Computed values

Crystal, System, Method, ¹⁷O Fermi contact term [MHz], Anisotropic ¹⁷O hyperfine coupling constant b (A∥ = a + 2b) [MHz], Quadrupolar coupling constant χ of oxygen-17 [MHz], net spin within the atom's Voronoi cell [electrons]
m-HfO2, "substitutional Al impurity at the Hf site next to a substitutional W impurity at the Hf site, charge -2, spin 3/2, about C1 symmetry, nucleus: O with 3 Hf at 2.07 to 2.12 Å, 2.8 Å from the atom with the most spin", PBEsol on HSE06 geometries, -11.3, -1.57, 1.56, 0.054